Computed values

r²SCAN+rVV10 gives tetragonal ZrSiO4(100) on cubic InAs(110) a work of interfacial separation of 0.88 J m-2, a shortest interatomic distance across the interface of 2.19 angstrom and an interfacial dipole shift of 0.15 eV.
r²SCAN predicts that Te replacing Si at the interface between C49-TiSi2(021) and Si(110) (areal density 0.6 × 10¹⁴ cm⁻²) (remark: an idealized interface; this method failed its lab check) has an electron Schottky barrier height shift, doped minus undoped of -0.12 eV.
r²SCAN+rVV10 gives tetragonal TiAlN2(001) [rock salt (100)] on tetragonal Cu2ZnGeTe4(001) a shortest interatomic distance across the interface of 2.03 angstrom and an interfacial dipole shift of -3.37 eV.
r²SCAN with HSE06 band edges gives the Y5Si3/Si(100) interface, with Be segregation (remark: this method failed its lab check) a Φ_Bn of 0.26 eV and a Φ_Bp of 0.86 eV.
r²SCAN+rVV10 with HSE06 band edges predicts that a film of cubic Nb(110) on tetragonal CuInSe2(101) (remark: this method failed a lab check: a barrier's change between two metals on one substrate) has a Φ_Bn of 0.29 eV and a Φ_Bp of 0.45 eV.
r²SCAN+rVV10 gives cubic Ca(111) on tetragonal CdSiAs2(110) a shortest interatomic distance across the interface of 2.77 angstrom and an interfacial dipole shift of -1.21 eV.
r²SCAN with HSE06 band edges gives the Ta2Si/Si(111) interface, with Ga segregation (remark: this method failed its lab check) a Φ_Bn of 0.55 eV and a Φ_Bp of 0.56 eV.
r²SCAN with hybrid band edges predicts that Sc0.6Zr0.4O1.24N0.31 on a GaN substrate (remark: a learned potential made the glass) has a VBO (GaN relative to Sc0.6Zr0.4O1.24N0.31) of 0.005 eV.